Simulation summary

r²SCAN gives Ga substituting for Sn in PbSnS2 (P-1) (1 in 8) (remark: doubtful: the cells may differ in a second way, such as a distortion that only some of them made, so their differences needn't come from the stated change) a lattice constant a of 4.171 Å, a b lattice parameter of 7.210 Å, a lattice constant c of 7.216 Å, an average distance from the dopant site to its 6 nearest neighbors of 2.980 Å and a relative variation of the volume per atom of -0.432 %.
optB86b-vdW predicts that a neutral Ca vacancy in BaCaCu2Si2 (P-3m1) (24-atom cell, from the pure elements) (remark: doubtful: it includes the strain energy of another functional's geometry) has an E_form of 3.92 eV.
r2SCAN+SOC predicts that a (112̄0)-oriented AuC₂SiV₄ surface (P6̄m2, no. 187) (7.3-Å-thick slab) (remark: doubtful: it includes the strain energy of another functional's geometry) has a surface energy per unit area of 2.68 J/m2.
MS-B86bl gives a two-dimensional crystal of At₃In (C2/m, no. 12) (layer number N = 1) an average electron effective mass of 1.10 m0.
GGA-PBEsol gives arsenic on the germanium site (As_Ge) in AlGeTa₆ (Pm3̄, no. 200) (substituted fraction x = 1/4) a mean density of states in a window of roughly ±0.4 eV centred on E_F of 1.018 states/eV per atom.
r²SCAN predicts that a (001) film of Ir6NiGa5 (about 13 Å thick ({110} on the underlying cubic axes), with Al for the outermost Ga) has a mean density of states in a window of roughly ±0.2 eV centred on E_F of 0.423 states/eV per atom, a spin polarization near E_F of -22.98 % and a maximum local spin moment of 1.038 μB.
MACE-MPA-0 (machine-learned potential) predicts that CdCs₂GeO₂S₂ (C2, no. 5) has an average volume per atom of 27.0 Å^3/atom.
r²SCAN gives the (001) surface of RuSnSe (P21/c) (8.8 Å film) a mean NN distance of 2.460 Å, a film thickness t from the outermost nuclear positions of 7.062 Å and a smallest interatomic separation of 2.360 Å.
PET-OMAD-S (machine-learned potential) predicts that P₂Pd₈Sb (C2/m, no. 12) has a formation enthalpy of -0.51 eV per atom.
HSE predicts that orthorhombic perovskite GeO₃Zn has a theoretical largest E_g near the Fermi energy of 3.969 eV and a theoretical gap between the highest occupied and lowest unoccupied levels of 3.969 eV.
r²SCAN predicts that a neutral lanthanum-on-strontium antisite defect (La_Sr) in LaPSeSr (R3m, no. 160) (28 atoms/cell) has an average outward movement of the atoms coordinating the defect site of -0.072 Å and a largest displacement magnitude among host-lattice atoms of 0.096 Å.
GGA-PBEsol gives a (112̄0)-oriented Ni₄Pd₃ surface (R3m, no. 160) (6.6-Å-thick slab) a surface energy per unit area of 2.08 J/m2.
r²SCAN gives MnMo₂V₆ (C2/m, no. 12) a smallest interatomic separation of 2.502 Å.
HSEsol gives the (010) surface of CsThS2F (P21/m) (10.4 Å film) an electron affinity χ of 2.14 eV.
HSE gives ordered Zn₀.₅Hg₀.₅Se₀.₁₂₅S₀.₁₂₅Te₀.₇₅ (Cm, no. 8) (remark: doubtful: it includes the strain energy of another functional's geometry) an alloy formation enthalpy from the P3m1 parent compounds Zn₂Hg₂SeTe₃ and Zn₂Hg₂STe₃ of -0.224 meV per atom.
GGA-PBEsol gives C₃HfNTa₄ (Cm, no. 8) an average volume per atom of 12.1 Å^3/atom.
mBEEF gives a neutral S vacancy (site 2 of 8) in Mg2HgZn5S8 (P3m1) (64-atom cell, from the pure elements) (remark: doubtful: it includes the strain energy of another functional's geometry) an E_form of 2.23 eV.
r²SCAN predicts that a (111)-oriented PPd₂ surface (Fm3̄m, no. 225) (13.0-Å-thick slab) has a mean NN distance of 2.430 Å, a film thickness t from the outermost nuclear positions of 10.97 Å and a smallest interatomic separation of 2.395 Å.
DFT-LDA predicts that CoRu₂ (P3̄m1, no. 164) has a formation enthalpy of 0.18 eV per atom.
HSE predicts that a (112̄0)-oriented AgAlCu₅Pt surface (R3m, no. 160) (6.2-Å-thick slab) (remark: doubtful: it includes the strain energy of another functional's geometry) has a surface energy per unit area of 1.26 J/m2.
r²SCAN gives a neutral gallium-on-titanium antisite defect (Ga_Ti) (11-fold site) in GaSi₂Ti₅ (I4/mcm, no. 140) (32 atoms/cell) an average outward movement of the atoms coordinating the defect site of 0.018 Å and a largest displacement magnitude among host-lattice atoms of 0.083 Å.
OFR2 predicts that gallium on the silicon site (Ga_Si) (site 1 of 3) in C₈Mo₂Si₃Ti₃ (P3m1, no. 156) (11.1% Ga substitution) has a mean density of states in a window of roughly ±0.4 eV centred on E_F of 0.343 states/eV per atom.
r2SCAN+D3(BJ) predicts that palladium on the calcium site (Pd_Ca) in ilmenite-type CaO₃Sn (substituted fraction x = 1/6) (remark: doubtful: it includes the strain energy of another functional's geometry) has a substitutional energy of 7.02 eV.
rVV10 gives a two-dimensional crystal of NiSe₂ (P3̄m1, no. 164) (5 layers thick) an E_vac − E_F of 5.27 eV.
GGA-PBEsol predicts that ordered MnRuRhSi₀.₅Ge₀.₅ (P4̄m2, no. 115) has a net spin moment of 1.00 μ_B/atom.
GGA-PBEsol gives AsSbU (P4/nmm, no. 129) a net spin moment of 0.47 μ_B/atom.
r²SCAN gives a (100)-oriented As₂KRh₂ surface (I4/mmm, no. 139) (7.9-Å-thick slab) an E_vac − E_F of 4.16 eV.
rVV10 predicts that a two-dimensional crystal of PdTe₄V (Cm, no. 8) (2 layers thick) has a mean density of states in a window of roughly ±0.2 eV centred on E_F of 0.699 states/eV per atom, a spin polarization near E_F of 35.53 % and a maximum local spin moment of 1.046 μB.
GGA-PBEsol gives Al₂CaPt (R3m, no. 160) a mean density of states in a window of roughly ±0.4 eV centred on E_F of 0.412 states/eV per atom.
HISS predicts that a (100)-oriented CuSScSe surface (C2/m, no. 12) (12.4-Å-thick slab) has a valence band maximum below the vacuum level of 5.53 eV.
OFR2 predicts that iron on the nickel site (Fe_Ni) in Ni₂Pt₃Y (P6/mmm, no. 191) (substituted fraction x = 1/12) has a mean density of states in a window of roughly ±0.4 eV centred on E_F of 0.877 states/eV per atom, a spin polarization near E_F of -3.36 %, a total magnetization of the cell of 3.346 μB and a maximum local spin moment of 2.994 μB.
HSE gives tin on the aluminum site (Sn_Al) in Al₄BaZn₃ (P4/mmm, no. 123) (substituted fraction x = 1/16) a mean density of states in a window of roughly ±0.4 eV centred on E_F of 0.290 states/eV per atom.